First-principles data

CH$_2$NCCH(ads) on CoAl(110) with Al/Co termination by rev-vdW-DF2 (remark: this method missed its lab check on binding energies) => ΔG of adsorption at 200 °C and a pressure of 10 Pa, harmonic adsorbate model -1.96 eV, ΔG of adsorption at 300 °C and a pressure of 10 Pa, harmonic adsorbate model -1.66 eV, ΔG of adsorption at 400 °C and a pressure of 10 Pa, harmonic adsorbate model -1.36 eV
reaction Al(iPr-amd)(CH3)2* → Al(iPr-amd)(CH3)* + CH3* on Cu(111), iPr-amd: N,N'-diisopropylacetamidinate by r²SCAN+rVV10//rev-vdW-DF2 (remark: this method puts whole depositions too far uphill) => ΔE of reaction with adsorbates at infinite separation -0.30 eV